DFT results

Task: estimate the r2SCAN meta-GGA result for NiPt$_2$ [P$\bar{3}$m1, No. 164].
Answer: maximum local magnetic moment 1.17 μ_B, volume magnetization μ$_{0M}$ 0.00 T, magnitude of the spin polarisation of the Fermi-level density of states 0.00 % and energy gain of the FM state over the most stable alternative spin configuration -14 meV per magnetic atom

Task: estimate the r²SCAN+rVV10 result for LiW3Si6 [P4/nmm] (remark: the magnetic order is undecided).
Answer: maximum local magnetic moment 0.26 μ_B, volume magnetization μ$_{0M}$ 0.00 T, magnitude of the spin polarisation of the Fermi-level density of states 0.00 % and energy gain of the FM state over the most stable alternative spin configuration -3 meV per magnetic atom

Task: estimate the r2SCAN meta-GGA result for RbMn7Ge2 [Cmcm].
Answer: maximum local magnetic moment 3.84 μ_B, volume magnetization μ$_{0M}$ 0.20 T and magnitude of the spin polarisation of the Fermi-level density of states 6 %

Task: estimate the r2SCAN meta-GGA result for RaTi4O3N3 [I4/mmm].
Answer: maximum local magnetic moment 0.13 μ_B, volume magnetization μ$_{0M}$ 0.02 T and magnitude of the spin polarisation of the Fermi-level density of states 1 %

Q: What does r2SCAN meta-GGA give for YTh5 [P-3m1] (remark: the magnetic order is undecided)?
A: The maximum local magnetic moment is 0.07 μ_B, the volume magnetization μ$_{0M}$ is 0.00 T, the magnitude of the spin polarisation of the Fermi-level density of states is 0.00 % and the energy gain of the FM state over the most stable alternative spin configuration is 2 meV per magnetic atom.

Task: estimate the r2SCAN meta-GGA result for GdPd6Sn [Fm-3m] (remark: the magnetic order is undecided).
Answer: maximum local magnetic moment 7.01 μ_B, volume magnetization μ$_{0M}$ 0.62 T, magnitude of the spin polarisation of the Fermi-level density of states 2 % and energy gain of the FM state over the most stable alternative spin configuration 2 meV per magnetic atom

Q: What does r2SCAN meta-GGA give for Fe8Ga [P-3m1]?
A: The maximum local magnetic moment is 2.81 μ_B, the volume magnetization μ$_{0M}$ is 2.23 T, the magnitude of the spin polarisation of the Fermi-level density of states is 23 % and the energy gain of the FM state over the most stable alternative spin configuration is 52 meV per magnetic atom.

Q: What does r2SCAN meta-GGA give for Ba$_3$IrO$_6$ [C2/m, No. 12]?
A: The maximum local magnetic moment is 1.19 μ_B, the volume magnetization μ$_{0M}$ is 0.00 T and the energy gain of the FM state over the most stable alternative spin configuration is -28 meV per magnetic atom.

Q: What does r2SCAN meta-GGA give for Co$_4$IrPt$_4$ [I4/mmm, No. 139]?
A: The maximum local magnetic moment is 2.25 μ_B, the volume magnetization μ$_{0M}$ is 1.03 T, the magnitude of the spin polarisation of the Fermi-level density of states is 50 % and the energy gain of the FM state over the most stable alternative spin configuration is 8 meV per magnetic atom.

Q: What does r2SCAN meta-GGA give for Li$_2$VF$_6$ [P2/m, No. 10] (remark: the magnetic order is undecided)?
A: The maximum local magnetic moment is 0.78 μ_B, the volume magnetization μ$_{0M}$ is 0.12 T and the energy gain of the FM state over the most stable alternative spin configuration is 0.0 meV per magnetic atom.

Q: What does r²SCAN+U give for Zn$_{11}$Fe$_6$Sn$_6$O$_{32}$ [R32, No. 155]?
A: The maximum local magnetic moment is 4.01 μ_B, the volume magnetization μ$_{0M}$ is 0.00 T and the energy gain of the FM state over the most stable alternative spin configuration is -2 meV per magnetic atom.

Task: estimate the r2SCAN meta-GGA result for Cu$_2$VBr$_5$ [I4/m, No. 87].
Answer: maximum local magnetic moment 2.20 μ_B, volume magnetization μ$_{0M}$ 0.12 T, magnitude of the spin polarisation of the Fermi-level density of states 100 % and energy gain of the FM state over the most stable alternative spin configuration 42.7 meV per magnetic atom

Q: What does r²SCAN+U+rVV10 give for TiGe$_6$NbMoF$_{24}$ [P1, No. 1] (remark: the magnetic order is undecided)?
A: The maximum local magnetic moment is 1.75 μ_B, the volume magnetization μ$_{0M}$ is 0.07 T and the energy gain of the FM state over the most stable alternative spin configuration is 0.0 meV per magnetic atom.

Q: What does r2SCAN meta-GGA give for VPt$_8$ [I4/mmm, No. 139] (remark: the magnetic order is undecided)?
A: The maximum local magnetic moment is 0.58 μ_B, the volume magnetization μ$_{0M}$ is 0.01 T, the magnitude of the spin polarisation of the Fermi-level density of states is 13 % and the energy gain of the FM state over the most stable alternative spin configuration is 2 meV per magnetic atom.

Task: estimate the r2SCAN meta-GGA result for V$_2$B$_2$C [R$\bar{3}$m, No. 166].
Answer: maximum local magnetic moment 0.39 μ_B, volume magnetization μ$_{0M}$ 0.00 T, magnitude of the spin polarisation of the Fermi-level density of states 0.00 % and energy gain of the FM state over the most stable alternative spin configuration -6 meV per magnetic atom

Q: What does r2SCAN meta-GGA give for UHf$_2$C$_3$ [P$\bar{3}$m1, No. 164]?
A: The maximum local magnetic moment is 0.99 μ_B, the volume magnetization μ$_{0M}$ is 0.00 T, the magnitude of the spin polarisation of the Fermi-level density of states is 0.00 % and the energy gain of the FM state over the most stable alternative spin configuration is -12 meV per magnetic atom.

Task: estimate the r²SCAN+U result for Ba2Co2O5 [Imma].
Answer: maximum local magnetic moment 2.92 μ_B, volume magnetization μ$_{0M}$ 0.00 T and energy gain of the FM state over the most stable alternative spin configuration -102 meV per magnetic atom

Task: estimate the r2SCAN meta-GGA result for HfTa$_9$O$_{25}$ [P$\bar{1}$, No. 2] (remark: the magnetic order is undecided).
Answer: maximum local magnetic moment 0.62 μ_B and volume magnetization μ$_{0M}$ 0.03 T

Q: What does r²SCAN+rVV10 give for Ca$_3$La$_2$Ni$_7$ [P$\bar{3}$m1, No. 164] (remark: the magnetic order is undecided)?
A: The maximum local magnetic moment is 0.37 μ_B, the volume magnetization μ$_{0M}$ is 0.01 T and the magnitude of the spin polarisation of the Fermi-level density of states is 9 %.

Q: What does r2SCAN meta-GGA give for MoFeSi$_2$ [P2$_1$, No. 4]?
A: The maximum local magnetic moment is 1.96 μ_B, the volume magnetization μ$_{0M}$ is 0.00 T, the magnitude of the spin polarisation of the Fermi-level density of states is 0.00 % and the energy gain of the FM state over the most stable alternative spin configuration is -19 meV per magnetic atom.

Task: estimate the r2SCAN meta-GGA result for EuHf$_3$N$_5$ [Cmcm, No. 63] (remark: the magnetic order is undecided).
Answer: maximum local magnetic moment 6.10 μ_B, volume magnetization μ$_{0M}$ 0.61 T, magnitude of the spin polarisation of the Fermi-level density of states 99 % and energy gain of the FM state over the most stable alternative spin configuration 3 meV per magnetic atom

Q: What does r2SCAN meta-GGA give for Co3BeGe2 [Amm2]?
A: The maximum local magnetic moment is 1.22 μ_B, the volume magnetization μ$_{0M}$ is 0.00 T, the magnitude of the spin polarisation of the Fermi-level density of states is 0.00 % and the energy gain of the FM state over the most stable alternative spin configuration is -11 meV per magnetic atom.

Task: estimate the r2SCAN meta-GGA result for V$_2$CuGa$_4$ [P4/mbm, No. 127].
Answer: maximum local magnetic moment 1.59 μ_B, volume magnetization μ$_{0M}$ 0.00 T, magnitude of the spin polarisation of the Fermi-level density of states 0.00 % and energy gain of the FM state over the most stable alternative spin configuration -120 meV per magnetic atom

Q: What does r²SCAN+rVV10 give for LiZr$_2$Bi$_3$ [P$\bar{4}$m2, No. 115] (remark: the magnetic order is undecided)?
A: The maximum local magnetic moment is 0.11 μ_B, the volume magnetization μ$_{0M}$ is 0.03 T, the magnitude of the spin polarisation of the Fermi-level density of states is 10 % and the energy gain of the FM state over the most stable alternative spin configuration is 0.0 meV per magnetic atom.

Q: What does r2SCAN meta-GGA give for Li2CuGeS4 [I-42m] (remark: the magnetic order is undecided)?
A: The maximum local magnetic moment is 0.40 μ_B, the volume magnetization μ$_{0M}$ is 0.07 T and the energy gain of the FM state over the most stable alternative spin configuration is 2 meV per magnetic atom.

Task: estimate the r2SCAN meta-GGA result for Cu6IrO8 [Immm].
Answer: maximum local magnetic moment 0.68 μ_B, volume magnetization μ$_{0M}$ 0.07 T and magnitude of the spin polarisation of the Fermi-level density of states 76 %

Task: estimate the r2SCAN meta-GGA result for TiRu$_7$O$_{16}$ [Immm, No. 71].
Answer: maximum local magnetic moment 0.91 μ_B, volume magnetization μ$_{0M}$ 0.09 T and magnitude of the spin polarisation of the Fermi-level density of states 2 %

Task: estimate the r2SCAN meta-GGA result for Co$_2$SeS$_3$ [R$\bar{3}$, No. 148].
Answer: maximum local magnetic moment 1.29 μ_B, volume magnetization μ$_{0M}$ 0.26 T, magnitude of the spin polarisation of the Fermi-level density of states 100 % and energy gain of the FM state over the most stable alternative spin configuration 68 meV per magnetic atom

Task: estimate the HSEsol result for Ba$_7$EuZr$_2$Ti$_6$O$_{24}$ [R3m, No. 160] (remark: the magnetic order is undecided).
Answer: maximum local magnetic moment 6.82 μ_B, volume magnetization μ$_{0M}$ 0.16 T and energy gain of the FM state over the most stable alternative spin configuration 0.0 meV per magnetic atom

Q: What does r2SCAN meta-GGA give for Ni$_6$PtGa [Fm$\bar{3}$m, No. 225]?
A: The maximum local magnetic moment is 0.60 μ_B, the volume magnetization μ$_{0M}$ is 0.44 T, the magnitude of the spin polarisation of the Fermi-level density of states is 36 % and the energy gain of the FM state over the most stable alternative spin configuration is 44 meV per magnetic atom.

Q: What does r²SCAN+rVV10 give for Sr$_2$La$_2$As$_3$ [R$\bar{3}$m, No. 166] (remark: the magnetic order is undecided)?
A: The maximum local magnetic moment is 0.04 μ_B, the volume magnetization μ$_{0M}$ is 0.05 T and the magnitude of the spin polarisation of the Fermi-level density of states is 6 %.

Q: What does r2SCAN meta-GGA give for Sc$_4$TcPt$_{11}$ [I4/mmm, No. 139]?
A: The maximum local magnetic moment is 1.28 μ_B, the volume magnetization μ$_{0M}$ is 0.00 T, the magnitude of the spin polarisation of the Fermi-level density of states is 0.00 % and the energy gain of the FM state over the most stable alternative spin configuration is -15 meV per magnetic atom.